Calculated properties

rev-vdW-DF2//r2SCAN+rVV10 gives the reaction HF(g) → HF(surface, split or whole) on initially bare Si(100), with buckled dimers (p(2×2)), after adsorbing 3.4 HF per nm² (1.18 nm² cell) (remark: r2SCAN+rVV10 missed its lab check on metals) a mean reaction energy (from zero up to this coverage) of -2.86 eV and a mean reaction energy (from 1.7 per nm² up to this coverage) of -2.89 eV.
RPBE//r2SCAN+rVV10 gives the reaction HBr(g) → HBr(surface, split or whole) on germanium (100) surface, initially bare with p(2×2) buckled dimers, after adsorption of 1.6 × 10¹⁴ HBr molecules/cm² (1.28 nm² cell) (remark: r2SCAN+rVV10 missed its lab check on metals) a mean reaction energy (from zero up to this coverage) of -1.45 eV and a mean reaction energy (from 0.8 per nm² up to this coverage) of -1.45 eV.
r2SCAN+rVV10 predicts that the reaction HF(g) → HF(surface, split or whole) on F-terminated bixbyite In$_2$O$_3$(111) (fluorinated, 3.4 bridging F nm⁻²) with an additional 4.5 HF nm⁻² adsorbed (1.78 nm² cell) (remark: not checked against measurements; a rebuilt layer, which a real surface needn't reach) has a mean reaction energy (from zero up to this coverage) of -1.39 eV and a mean reaction energy (from 3.4 per nm² up to this coverage) of -1.36 eV.
RPBE//r2SCAN+rVV10 gives the reaction HF(g) → HF(surface, split or whole) on Si$_{0.5}$Ge$_{0.5}$(100)-(2×1), one H per dimer atom, with 4.9 HF nm⁻² adsorbed (1.23 nm² cell) (remark: r2SCAN+rVV10 missed its lab check on metals; a rebuilt layer, which a real surface needn't reach; one random arrangement of the alloy) a mean reaction energy (from zero up to this coverage) of -0.88 eV and a mean reaction energy (from 3.3 per nm² up to this coverage) of -0.98 eV.
RPBE//r2SCAN+rVV10 gives the reaction Cl(g) → Cl(surface) on Cl adsorbed on clean Cu(111), coverage 4.6 nm⁻² (0.66 nm² cell) (remark: r2SCAN+rVV10 missed its lab check) a mean reaction energy (from zero up to this coverage) of -2.78 eV.
rev-vdW-DF2//r2SCAN+rVV10 gives the reaction HCl(g) → HCl(surface, split or whole) on hydroxylated β-Ga2O3(010), with 5.8 terminal OH and 5.8 bridging OH per nm², after adsorbing 1.5 HCl per nm² (1.37 nm² cell) (remark: not checked against measurements) a mean reaction energy (from zero up to this coverage) of -1.40 eV and a mean reaction energy (from 0.7 per nm² up to this coverage) of -1.41 eV.
RPBE//r2SCAN+rVV10 predicts that the reaction S(g) → S(surface) on initially bare Al(110), after adsorbing 6.7 S per nm² (0.90 nm² cell) (remark: r2SCAN+rVV10 missed its lab check; a rebuilt layer, which a real surface needn't reach) has a mean reaction energy (from zero up to this coverage) of -4.57 eV.
r2SCAN+rVV10 predicts that the reaction HF(g) → F(surface) + 1/2 H2(g) on F-adsorbed TiN(100) (θ = 11.2 F/nm², initially adsorbate-free surface) (0.71 nm² cell) (remark: not checked against measurements; the slab may be too thin) has a mean reaction energy (from zero up to this coverage) of -1.50 eV.
rev-vdW-DF2//r2SCAN+rVV10 predicts that the reaction O(surface) + 2 HBr(g) → 2 Br(surface) + H2O(g) on initially clean monoclinic HfO$_2$(-111) with 3.1 O per nm² each replaced by 2 Br (1.31 nm² cell) (remark: not checked against measurements) has a mean reaction energy (from zero up to this coverage) of -1.52 eV and a mean reaction energy (from 1.5 per nm² up to this coverage) of -1.04 eV.
r2SCAN+rVV10 gives the reaction H2O(g) → O(surface) + H2(g) on MoS$_2$ monolayer with an O adatom density of 5.7 nm⁻² (1.40 nm² cell) (remark: not checked against measurements; a rebuilt layer, which a real surface needn't reach) a mean reaction energy (from zero up to this coverage) of 1.45 eV.
rev-vdW-DF2//r2SCAN+rVV10 gives the reaction HF(g) → HF(surface, split or whole) on initially clean wurtzite ZnO(10-10) surface after adsorption of 8.9 HF molecules per nm² (1.34 nm² cell) (remark: not checked against measurements; a rebuilt layer, which a real surface needn't reach) a mean reaction energy (from zero up to this coverage) of -1.26 eV and a mean reaction energy (from 6.0 per nm² up to this coverage) of -0.99 eV.
RPBE//r2SCAN+rVV10 gives the reaction O(surface) + Cl2(g) → 2 Cl(surface) + 1/2 O2(g) on SnO$_2$(110) (rutile, initially clean) following 1:2 O-to-Cl exchange of 1.6 O/nm² (1.29 nm² cell) (remark: not checked against measurements; sensitive to the slab's thickness) a mean reaction energy (from zero up to this coverage) of -0.78 eV.
rev-vdW-DF2//r2SCAN+rVV10 gives the reaction 1/2 I2(g) → I(surface) on I adsorbed on clean Pt(111), coverage 1.2 nm⁻² (0.80 nm² cell) (remark: r2SCAN+rVV10 missed its lab check; r2SCAN+rVV10's magnetism here may be an artefact) a mean reaction energy (from zero up to this coverage) of -1.84 eV.
RPBE//r2SCAN+rVV10 predicts that the reaction O(surface) + F2(g) → 2 F(surface) + 1/2 O2(g) on siloxane-bridged (0001) surface of α-quartz SiO$_2$, initially bare, after substitution of 2 F for each of 3.5 O atoms per nm² (1.44 nm² cell) (remark: not checked against measurements; a rebuilt layer, which a real surface needn't reach) has a mean reaction energy (from zero up to this coverage) of -4.54 eV.
HSE06//r2SCAN+rVV10 gives the reaction O(surface) + Br2(g) → 2 Br(surface) + 1/2 O2(g) on InGaZnO$_4$ (amorphous, initially bare) after 2-for-1 substitution of Br for O at 6.0 O sites per square nanometer (1.16 nm² cell) (remark: not checked against measurements; a rebuilt layer, which a real surface needn't reach; one patch of a glass that a learned potential made) a mean reaction energy (from zero up to this coverage) of -0.58 eV.
RPA@PBEsol//r2SCAN+rVV10 gives the reaction O(surface) + 2 HF(g) → 2 F(surface) + H2O(g) on Al$_2$O$_3$ (amorphous, initially bare) after 2-for-1 substitution of F for O at 7.2 O sites per square nanometer (1.11 nm² cell) (remark: not checked against measurements; a rebuilt layer, which a real surface needn't reach; one patch of a glass that a learned potential made; the slab may be too thin) a mean reaction energy (from zero up to this coverage) of -1.85 eV.
(RPA+rSE)@PBEsol//r2SCAN+rVV10 gives the reaction HF(g) → HF(surface, split or whole) on β-Si3N4(0001) with 6.0 F and 6.0 NH per nm², after adsorbing 5.3 HF per nm² (1.50 nm² cell) (remark: not checked against measurements; a rebuilt layer, which a real surface needn't reach) a mean reaction energy (from zero up to this coverage) of -0.98 eV.
RPBE//r2SCAN+rVV10 gives the reaction O(surface) + Cl2(g) → 2 Cl(surface) + 1/2 O2(g) on TiO$_2$(110) (rutile, initially clean) following 1:2 O-to-Cl exchange of 2.6 O/nm² (1.15 nm² cell) (remark: not checked against measurements; a rebuilt layer, which a real surface needn't reach; sensitive to the slab's thickness) a mean reaction energy (from zero up to this coverage) of 0.28 eV.
RPBE//r2SCAN+rVV10 predicts that the reaction 1/2 F2(g) → F(surface) on originally adsorbate-free NiSi(010) (space group setting Pnma, shortest cell edge b) after an uptake of 0.9 F atoms/nm² (1.13 nm² cell) (remark: not checked against measurements; a rebuilt layer, which a real surface needn't reach; the starting surface has a lower form) has a mean reaction energy (from zero up to this coverage) of -4.16 eV.
RPBE//r2SCAN+rVV10 predicts that the reaction HCl(g) → Cl(surface) + 1/2 H2(g) on Cl adsorbed on clean Mo(110), coverage 14.3 nm⁻² (0.84 nm² cell) (remark: r2SCAN+rVV10 missed its lab check; a rebuilt layer, which a real surface needn't reach) has a mean reaction energy (from zero up to this coverage) of -0.70 eV.
HSE06//r2SCAN+rVV10 predicts that the reaction HCl(g) → HCl(surface, split or whole) on initially clean AlN(10-10) with 6.5 adsorbed HCl molecules per nm² (0.93 nm² cell) (remark: not checked against measurements) has a mean reaction energy (from zero up to this coverage) of -2.98 eV and a mean reaction energy (from 4.3 per nm² up to this coverage) of -2.31 eV.
rev-vdW-DF2//r2SCAN+rVV10 gives the reaction OH(surface) + 1/2 F2(g) → F(surface) + 1/2 O2(g) + 1/2 H2(g) on 4H-SiC(0001) surface with one OH on every topmost Si atom, after substitution of F for 3.1 OH per nm² (0.98 nm² cell) (remark: r2SCAN+rVV10 missed its lab check on metals; on the hexagonally stacked one of this polytype's two terraces; the starting surface has a lower form) a mean reaction energy (from zero up to this coverage) of -0.49 eV.
r2SCAN+rVV10 predicts that the reaction O(surface) + Br2(g) → 2 Br(surface) + 1/2 O2(g) on initially clean monoclinic ZrO$_2$(-111) with 6.8 O per nm² each replaced by 2 Br (1.33 nm² cell) (remark: not checked against measurements; a rebuilt layer, which a real surface needn't reach) has a mean reaction energy (from zero up to this coverage) of 0.70 eV.
RPBE//r2SCAN+rVV10 predicts that the reaction N(g) → N(surface) on N-adsorbed RuAl(110) (θ = 12.0 N/nm², initially adsorbate-free surface) (1.00 nm² cell) (remark: r2SCAN+rVV10 missed its lab check; a rebuilt layer, which a real surface needn't reach; r2SCAN+rVV10's magnetism here may be an artefact) has a mean reaction energy (from zero up to this coverage) of -4.97 eV.